Formula; Space group; System; Functional; Remark; Result
Ta2N; P-31m; B diffusing interstitially, ground state B on a N site with the N kicked out, highest saddle point for in-plane migration in (001), B coordinated by 6 Ta; r²SCAN; -; "net Bader charge of boron -1.23 e; B Bader volume 10.8 Å3"
monoclinic HfO2; P21/c; Ba–H defect pair (Ba_Hf–H_i), total spin moment of 1 μB in the 0 charge state and 0 μB in the -1 charge state, with a metastable structure in the -1 charge state; HISS; "one charge is never the lowest (negative U); the host also self-traps holes; such barriers missed their lab check, and real ones can be far lower"; Marcus-theory energy barrier to hole capture, initial charge -1 0.01 eV
fivefold site of GaF3(01-12); -; ligand transfer F* + B(CH3)3 → CH3* + BF(CH3)2, which hands CH3 to a top Ga atom (originally bonded to 5 F), cell area 2.01 nm²; ωB97M-V//r2SCAN+rVV10; not checked against measurements; "adsorption energy of the unreacted molecule (negative = exothermic) -0.74 eV; ΔE (separated reactants → separated products) -0.08 eV; reaction energy with products still adsorbed, relative to the separated reactants -1.20 eV; product desorption energy 1.11 eV"
neutral 180° domain wall in SnS-type monolayer PbGeS2 with Ge and S on top and Pb and S at the bottom; -; started on a row with a lower metal, two walls per 6 cells; PBEsol; "not checked against measurements; the wall may be at a saddle, and functionals differ widely"; "σDW (negative if stripe domains are more stable) 41.36 meV/Å; maximum polar displacement within a domain as a fraction of the single-domain value 1.03"
bare Au(111); -; ordered monolayer of the phosphonic acid C18H39O3P (R-PO(OH)2 → RPO3* + H2, R = octadecyl), 4.58 molecules per nm², 1 per cell; r2SCAN+rVV10 on rev-vdW-DF2 geometries; "not checked against measurements; without the herringbone reconstruction"; "average reaction energy per adsorbate (uncoated surface and gas as reference, negative = favourable) -0.26 eV; substrate workfunction (WF) before SAM deposition 5.25 eV"
α-Al2O3; R-3c; F on O's site next to Zr on Al's site, charge +1, spin 1/2, about C1 symmetry; PBEsol on HSE06 geometries; -; "spin population summed over all Al atoms 0.07 electrons; spin population summed over all F atoms 0.08 electrons; spin population summed over all O atoms 0.21 electrons; spin population summed over all Zr atoms 0.63 electrons"
GaN(10-10), with one F on each top Ga and one H on each top N; -; "surface Ga atom (bonded to 3 N, and to Cl of the adsorbate; 1.6 Å below the adsorbate-free surface's top heavy atom) beside reacted SiMe3Cl (split into C3H9FSi (with F from the slab, with no bond to the surface) and Cl (on Ga)), surface coverage 1.01 nm⁻²"; r2SCAN ΔSCF on r2SCAN+rVV10 geometries; "its lab check passed, but had no case like this; its calibration, in a metal, may not carry over; other products may be lower"; Ga 2p3/2 core-level binding energy (CLBE, from the surface's pre-adsorption vacuum level, aligned to one measured peak) 1124.01 eV
reaction Ru(EtCp)(dmpd)* → Ru(EtCp)* + dmpd* on Ru(0001) precovered with 7.5 CO per nm²; -; 1.59 nm² cell, dmpd: 2,4-dimethylpentadienyl; rev-vdW-DF2; "this method missed its lab check on clean surfaces' barriers; the barrier may be too high, as the path starts above the reactants' lowest state; any barrier to entering the layer is left out; DFT didn't follow the whole path"; transition-state level on the energy profile, with the gas-phase reactant as zero -0.18 eV
amorphous ternary oxide containing indium and zinc in a mole ratio of 1 to 1; -; Zn atom (bonded to 4 O at 1.92 to 2.03 Å) (the 3rd highest in coupling of 3 such), melt-quench model no. 7, without defects; LAK on r2SCAN geometries; "such values missed their lab check; a learned potential made the glass"; ⁶⁷Zn NQCC (C_Q) -21.4 MHz
a 6-atom Zn cluster on Cu(111); -; lowest flat-lying form; r2SCAN+rVV10; -; "shortest Zn-Zn distance in the cluster 2.56 Å; distance to the nearest surface Cu atom 2.42 Å; qB(cluster) 0.60 e; Hirshfeld-partitioned net spin moment on the supported cluster 0.0 μ_B; metal–support adhesion energy of the whole cluster, with the free cluster held in its adsorbed shape (positive if bound) 8.48 eV"
freestanding (111)-oriented monoclinic HfO2 (P21/c) thin film with a thickness of 6 cation layers; -; bare film, 1 Hf replaced by Al with 1 H at interstitial sites per 49 Å², dopants one cation layer below the surface; r2SCAN+rVV10; this method missed its lab check; E_seg (referenced to the film center, negative if favorable) -0.181 eV per Al
ZnTe (F-43m) with Br replacing 3.12% of the Te atoms (5.6×10²⁰ cm⁻³); -; regular array of uncharged dopant atoms, r2SCAN+rVV10-optimized cell of the undoped host, spin-orbit effects omitted; LAK on r2SCAN geometries; not checked against measurements; "doping-induced shift of the lowest level of the split conduction band edge -0.245 eV; spectral weight of the lowest CBM-derived level 64 %; doping-induced energy shift of the second level from the bottom of the split CB edge manifold 0.112 eV; spectral weight (split conduction band edge, 2nd-lowest level) 33 %"
amorphous ternary oxide containing indium and zinc in a mole ratio of 1 to 2; -; O atom (bonded to 4 Zn at 1.95 to 2.04 Å), melt-quench model no. 5, without defects; LAK on r2SCAN geometries; "such values missed their lab check; a learned potential made the glass"; ¹⁷O C_Q 2.67 MHz
hexagonal La2O3; -; C dopant on an O site (C_O), net magnetization 2 μB (q = +2), 1 μB (q = +1); HSE06; "one charge is never the lowest (negative U); the host also self-traps holes; such energies were too low in their lab check"; "Eem^vert (h⁺ capture, initial q = +1) 1.97 eV; vertical absorption energy for exciting a valence band electron to the defect at charge +2 4.04 eV"
amorphous Ga-Zn oxide (Ga:Zn = 5:1); -; "Ga atom (bonded to 4 O; 2.87 Å from the defect) at an O vacancy (charge +2; the missing O was bonded to 3 Ga; nearest metals Ga at 2.1 Å, Ga at 2.6 Å, Ga at 2.7 Å, Ga at 2.9 Å and Ga at 3.8 Å)"; LAK on r2SCAN geometries; "such values missed their lab check; a learned potential made the glass; includes a lasting rearrangement of the glass"; ⁷¹Ga quadrupole coupling constant (C_Q) -17.0 MHz
amorphous ternary oxide containing gallium and zinc in a mole ratio of 1 to 1; -; "Ga atom (bonded to 4 O; 3.90 Å from the defect) at interstitial H (charge -1; as H on metal; nearest metals Zn at 1.6 Å, Ga at 1.8 Å, Zn at 2.4 Å, Ga at 3.0 Å and Zn at 3.1 Å)"; r²SCAN; "not checked against measurements; a learned potential made the glass; usually not the lowest form at this charge; without the cell's charged background, about 0.2 eV higher per unit of positive charge; with the core hole its sign may differ"; "ΔEB(Ga 1s, initial state) with respect to the pristine-film Ga average 0.01 eV; initial-state chemical shift of the Ga 1s XPS binding energy from the same atom's defect-free value -0.10 eV"
CH3CH2OH* → CH2CH2OH* + H* on Rh(111) precovered with 3.0 CH2CHCH2/nm²; -; A = 1.01 nm²; optB88-vdW//rev-vdW-DF2; "the same calculation in rev-vdW-DF2 missed its lab check on clean surfaces' barriers; it binds differently on the clean surface"; change in apparent activation energy relative to the clean surface, both measured from the gas phase 0.38 eV
Si vacancy with added 2 H near the interface of SiO2 on the polar faces of 4H-SiC; -; 0.7 Å inside 4H-SiC from interface 1, SiO2/4H-SiC on the (0001) Si face; HISS; "one site in one model; the defect moves or rebonds away from this site; includes a wider rearrangement of the stack; not checked against measurements"; passivation reaction energy Er w.r.t. H2 molecules, with the Fermi energy at the centre of the 4H-SiC band gap (negative values exothermic) -2.46 eV
rhombohedral BTO; R3m; K substituting for Ti; r2SCAN with HSE06 band edges; "a charge may not be stable; the host's gap is unsure; the carriers probably lie mostly on the host's atoms"; "transition level (+/-) above Ev 0.98 eV; transition level (+/-) below Ec 2.98 eV"
beta-Ga2O3; C2/m; Cl on O's site next to Fe on Ga's site, charge +1, spin 5/2, on the O site with 3 Ga at a mean 1.91 Å and the Ga site with 6 O at a mean 2.00 Å, about C1 symmetry, nucleus: Fe with 5 O at 1.93 to 2.13 Å and 1 Cl at 2.40 Å, part of the defect and with the most spin; DD-PBE0 on HSE06 geometries; -; spin density integrated over the atom's Voronoi cell 4.289 electrons
amorphous SiO2 capped with amorphous Al2O3; -; "Si atom (bonded to 3 O at 1.63 to 1.65 Å and 1 Si at 2.50 Å; 1.2 Å from the defect's centre; 3.8 Å into the amorphous SiO2 from the interface) at an O vacancy (charge 0; 2.9 Å into the amorphous SiO2 from the interface) in a stack"; PBEsol ΔSCF on HSE06 geometries; "atoms' shifts narrowly missed their lab check; one small model of the interface; the frozen core made Si's shifts 12% too large in test molecules"; "Si 2p BE shift (reference: mean peak position inside the amorphous SiO2, defect absent) -0.53 eV; initial-state contribution to the Si 2p core-level shift relative to the mean line position inside defect-free amorphous SiO2 0.08 eV; total minus initial-state Si 2p BE shift, both measured from the mean line inside the amorphous SiO2 with the defect absent -0.61 eV"
non-crystalline ZrF4; -; ligand transfer F* + AlCl(CH3)2 → Cl* + AlF(CH3)2, which hands Cl to a top Zr atom (originally bonded to 6 F), cell area 1.39 nm²; r2SCAN+rVV10; one site of one small amorphous model; "chlorine-zirconium distance in the transition-state geometry, for the bond that forms 2.39 Å; aluminum-fluorine distance in the transition-state geometry, for the bond that forms 1.75 Å; Al-Cl separation at the saddle point (bond broken in the reaction) 3.17 Å; F-Zr separation at the saddle point (bond broken in the reaction) 2.18 Å; ν_imag of the transition state (lower bound) 75 1/cm"
Si–O bond cleavage by aqueous H2PO4⁻ in the low-k organosilicate cluster model Si(CH3)2(OH)-OSi(OH)3; -; microsolvated by 3 extra waters, 1 mol/L etchant, associative route; ωB97M-V/SMD//B3LYP-D4; "this method missed its lab check; in ωB97M-V/SMD it lies below a neighboring minimum, so is no barrier from that side"; Gibbs free energy of the first transition state (Si-O bond formation and H transfer) relative to the separated reactants at 25 °C 81.7 kJ/mol
Si(100)-(2×1), with one H on each dimer atom; -; "band of the rock of CH3 bonded to O (mixed with the O-C stretch of CH3 bonded to O; 7 modes per cell) at the reacting site after the step Si-H* + Hf(OMe)4 → Si-Hf(OMe)3* + MeOH, 1.2 nm² cell"; r2SCAN+rVV10; the product may have lower forms; "harmonic vibrational frequency (intensity-weighted average) 1177 1/cm; harmonic wavenumber with deuterium substituted for hydrogen 993 1/cm"